Computed values

[HSE06 on r²SCAN geometries] amorphous InGaZnO_x (In/Ga/Zn molar ratio 5/1/3), Zn atom (bonded to 5 O; 3.62 Å from the defect) at interstitial H (charge -1; as a hydroxyl; nearest metals In at 2.4 Å, In at 2.6 Å, In at 2.6 Å, Ga at 2.7 Å and In at 3.0 Å) (remark: such values missed their lab check; a learned potential made the glass; the structure isn't a minimum in HSE06; it may ionize in a larger cell; metals trap two of the electrons, and in HSE06 such forms are almost never as stable as charge +1): quadrupole coupling C_Q of ⁶⁷Zn = 20.0 MHz
[HSE06 on r²SCAN geometries] low-density non-crystalline InGaZnO4 (mass density 5.24 g/cm³), Zn atom (with a share of the trapped electrons; neighbours O at 2.02, 2.03 and 2.07 Å; nearest metal Ga at 2.63 Å; 1.59 Å from the defect) at an O vacancy holding one H (charge -1; as H on metal; the missing O was bonded to 1 Ga and 2 Zn; nearest metals Zn at 1.3 Å, Zn at 1.6 Å, Ga at 1.7 Å, In at 3.1 Å and Zn at 3.5 Å) (remark: such values missed their lab check; a learned potential made the glass; metals trap two of the electrons, and in HSE06 such forms are almost never as stable as charge +1): quadrupole coupling C_Q of ⁶⁷Zn = -15.9 MHz, field-gradient asymmetry η = 0.47
[LAK on r²SCAN geometries] amorphous InGaZnO_x (In/Ga/Zn molar ratio 4/2/3), Zn atom (bonded to 4 O at 1.90 to 2.09 Å), defect-free, quenched sample 3 (remark: such values missed their lab check; a learned potential made the glass): quadrupole coupling C_Q of ⁶⁷Zn = 20.3 MHz
[r2SCAN] amorphous InGaZnO_x (In/Ga/Zn molar ratio 1/1/2), Zn atom (bonded to 3 O; to 4 O without the defect; 3.23 Å from the defect) at an O vacancy (charge 0; the missing O was bonded to 1 In, 1 Ga and 2 Zn; nearest metals Zn at 1.6 Å, In at 1.9 Å, Zn at 2.3 Å, Ga at 2.5 Å and Zn at 3.2 Å) (remark: such values missed their lab check; a learned potential made the glass; it may ionize in a larger cell; includes a lasting rearrangement of the glass): quadrupole coupling C_Q of ⁶⁷Zn = 51.3 MHz, field-gradient asymmetry η = 0.46
[r²SCAN with semicore states] amorphous In-Zn oxide (In:Zn = 1:1), Zn atom (bonded to 4 O at 1.95 to 2.04 Å), defect-free, quenched sample 4 (remark: such values missed their lab check; a learned potential made the glass): quadrupole coupling C_Q of ⁶⁷Zn = 29.0 MHz
[r2SCAN] amorphous InGaZnO_x (In/Ga/Zn molar ratio 5/1/6), Zn atom (bonded to 4 O; 3.80 Å from the defect) at interstitial H (charge -1; as H on metal; nearest metals Zn at 1.6 Å, In at 2.0 Å, Zn at 3.0 Å, Ga at 3.1 Å and Zn at 3.2 Å) (remark: such values missed their lab check; a learned potential made the glass; usually not the lowest form at this charge): quadrupole coupling C_Q of ⁶⁷Zn = -12.5 MHz, field-gradient asymmetry η = 0.56
[LAK on r²SCAN geometries] amorphous ternary oxide containing indium and zinc in a mole ratio of 1 to 3, Zn atom (bonded to 4 O and 1 H; to 5 O without the defect; 1.73 Å from the defect) at an O vacancy holding two H (charge +2; as one H on metal and a hydroxyl; the missing O was bonded to 2 In and 2 Zn; nearest metals Zn at 1.8 Å, Zn at 2.3 Å, In at 2.5 Å, In at 2.6 Å and Zn at 2.8 Å) (remark: such values missed their lab check; a learned potential made the glass): quadrupole coupling C_Q of ⁶⁷Zn = 15.3 MHz
[LAK on r²SCAN geometries] amorphous ternary oxide containing gallium and zinc in a mole ratio of 1 to 5, Zn atom (bonded to 3 O; to 4 O without the defect; 2.26 Å from the defect) at an O vacancy (charge +2; the missing O was bonded to 4 Zn; nearest metals Zn at 2.3 Å, Zn at 2.7 Å, Zn at 2.8 Å, Zn at 3.4 Å and Zn at 3.7 Å) (remark: such values missed their lab check; a learned potential made the glass): quadrupole coupling C_Q of ⁶⁷Zn = 57.1 MHz
[r2SCAN] amorphous In-Ga-Zn oxide (In:Ga:Zn = 1:3:6), Zn atom (bonded to 5 O; 3.63 Å from the defect) at an O vacancy holding one H (charge -1; as H on metal; the missing O was bonded to 1 In, 1 Ga and 2 Zn; nearest metals Ga at 1.9 Å, Zn at 2.0 Å, Zn at 2.3 Å, In at 2.9 Å and Zn at 3.5 Å) (remark: such values missed their lab check; a learned potential made the glass; it may ionize in a larger cell; metals trap two of the electrons, and in HSE06 such forms are almost never as stable as charge +1): quadrupole coupling C_Q of ⁶⁷Zn = 12.7 MHz, field-gradient asymmetry η = 0.28
[LAK on r²SCAN geometries] amorphous ternary oxide containing indium and zinc in a mole ratio of 1 to 2, Zn atom (bonded to 5 O; to 4 O without the defect; 3.99 Å from the defect) at an O vacancy holding one H (charge +1; as H on metal; the missing O was bonded to 2 In and 2 Zn; nearest metals Zn at 2.0 Å, Zn at 2.1 Å, In at 2.1 Å, In at 2.4 Å and Zn at 3.4 Å) (remark: such values missed their lab check; a learned potential made the glass): quadrupole coupling C_Q of ⁶⁷Zn = -15.8 MHz
[r²SCAN with semicore states] amorphous InGaZnO_x (In/Ga/Zn molar ratio 1/4/1), Zn atom (bonded to 4 O at 1.97 to 2.02 Å), defect-free, quenched sample 2 (remark: such values missed their lab check; a learned potential made the glass): quadrupole coupling C_Q of ⁶⁷Zn = 20.0 MHz
[HSE06 on r²SCAN geometries] amorphous InGaZnO_x (In/Ga/Zn molar ratio 1/3/2), Zn atom (bonded to 4 O at 1.87 to 2.10 Å), defect-free, quenched sample 4 (remark: such values missed their lab check; a learned potential made the glass): quadrupole coupling C_Q of ⁶⁷Zn = 25.1 MHz
[HSE06 on r²SCAN geometries] amorphous InGaZnO_x (In/Ga/Zn molar ratio 3/1/2), Zn atom (bonded to 4 O; 3.67 Å from the defect) at interstitial H (charge -1; as a hydroxyl; nearest metals Zn at 2.4 Å, Zn at 2.4 Å, Zn at 2.5 Å, In at 2.8 Å and In at 2.9 Å) (remark: such values missed their lab check; a learned potential made the glass; metals trap two of the electrons, and in HSE06 such forms are almost never as stable as charge +1; the sign means little, as η is near 1): quadrupole coupling C_Q of ⁶⁷Zn = -9.3 MHz
[r²SCAN with semicore states] amorphous InGaZnO_x (In/Ga/Zn molar ratio 3/2/1), Zn atom (bonded to 4 O at 1.87 to 2.27 Å), defect-free, quenched sample 2 (remark: such values missed their lab check; a learned potential made the glass; the sign means little, as η is near 1): quadrupole coupling C_Q of ⁶⁷Zn = -36.1 MHz
[r2SCAN] amorphous ternary oxide containing gallium and zinc in a mole ratio of 1 to 1, Zn atom (neighbours O at 1.88, 1.89 and 1.96 Å; nearest metal Ga at 2.89 Å; 3.06 Å from the defect) at an O vacancy (charge +2; the missing O was bonded to 2 Ga and 2 Zn; nearest metals Ga at 2.5 Å, Zn at 2.6 Å, Zn at 3.0 Å, Ga at 3.1 Å and Zn at 3.1 Å) (remark: such values missed their lab check; a learned potential made the glass): quadrupole coupling C_Q of ⁶⁷Zn = 49.2 MHz, field-gradient asymmetry η = 0.48
[r2SCAN] amorphous InGaZnO_x (In/Ga/Zn molar ratio 1/1/4), Zn atom (bonded to 4 O; 3.80 Å from the defect) at an O vacancy holding one H (charge -1; as H on metal; the missing O was bonded to 1 In, 1 Ga and 2 Zn; nearest metals Zn at 1.6 Å, In at 1.6 Å, Zn at 2.1 Å, Zn at 2.4 Å and Ga at 2.9 Å) (remark: such values missed their lab check; a learned potential made the glass; it may ionize in a larger cell; metals trap two of the electrons, and in HSE06 such forms are almost never as stable as charge +1): quadrupole coupling C_Q of ⁶⁷Zn = 19.1 MHz, field-gradient asymmetry η = 0.88
[r²SCAN with semicore states] amorphous ternary oxide containing indium and zinc in a mole ratio of 2 to 1, Zn atom (bonded to 4 O at 1.91 to 2.09 Å), defect-free, quenched sample 2 (remark: such values missed their lab check; a learned potential made the glass): quadrupole coupling C_Q of ⁶⁷Zn = 24.7 MHz
[LAK on r²SCAN geometries] amorphous InGaZnO_x (In/Ga/Zn molar ratio 2/1/2), Zn atom (bonded to 4 O; 2.68 Å from the defect) at interstitial H (charge +1; as a hydroxyl; nearest metals Ga at 2.3 Å, Ga at 2.3 Å, Zn at 2.7 Å, In at 2.8 Å and Zn at 3.0 Å) (remark: such values missed their lab check; a learned potential made the glass): quadrupole coupling C_Q of ⁶⁷Zn = 21.7 MHz